When Hf6N (space group P-31m) is calculated with DFT (PBEsol), the density is 13.48 g/cc, the energy above the convex hull of competing phases is 19 meV/atom and the D(EF) is 0.91 per eV per atom.
We ran r2SCAN meta-GGA on NaGaCl4 (space group P2_12_12_1) and found that its magnetic moment per atom is 0.00 μB per atom.
When Ti3SnC2 (space group P63/mmc) is calculated with DFT-LDA, the average volume per atom is 12.7 Å³ per atom.
When Cs2CuAuBr6 (space group I4/mmm) is calculated with r2SCAN+rVV10, the particle elongation (Gibbs–Wulff construction) is 1.01, the equilibrium morphology flatness is 1, the area-averaged γ of the equilibrium crystal shape (ECS) is 0.24 J/m2, the energy of formation of a 5 nm nanocrystal is -1.021 eV/atom, the ECS sphericity is 0.93 and the {001} Wulff area fraction is 1.1 %.
We ran r2SCAN meta-GGA on beta-Sn(101) surface (space group I4_1/amd) and found that its specific surface energy is 0.46 J/m2. Experiment gives Sn (I41/amd) a mean surface energy of 0.685 J/m² (at the melting point).
We ran the study of a defect (r2SCAN+rVV10, against HSE06's band edges, with one trapped carrier's self-interaction removed) on substitutional sodium on the cadmium site (NaCd) in Mg4CdSe5 (space group P3m1) and found that its defect formation energy at mid-gap under the most favorable growth conditions is 0.39 eV.
We ran HSE06 hybrid DFT on Pb7Ni8GeI8O48 (space group P1) (remark: the magnetic order is undecided) and found that its maximum magnetic moment on an individual atom is 0.93 μB, its magnetisation μ0M is 0.10 T and its energy advantage of parallel spin alignment over the best alternative arrangement is -1 meV per magnetic atom.
When Ru2MnSn (space group Fm-3m) is calculated with r2SCAN meta-GGA, the shear modulus G is 109 GPa and the Young modulus is 277 GPa.
When Ta18IrGe11 (space group C2) (ISPIN = 1) is calculated with r2SCAN meta-GGA, the density is 14.22 g/cc, the cohesion energy is 6.78 eV/atom and the D(EF) is 0.414 per eV per atom.
We ran r2SCAN+rVV10 on W2TeS3 (space group Imm2) and found that its bulk modulus B0 is 48 GPa.
We ran r2SCAN+rVV10 on Ag2S (space group Cmcm) and found that its shear modulus G is 10 GPa and its Young modulus is 29 GPa.
We ran r2SCAN meta-GGA on Lu3Sc2Te7 (space group C2/m) and found that its magnetic moment per atom is 0.00 μB per atom.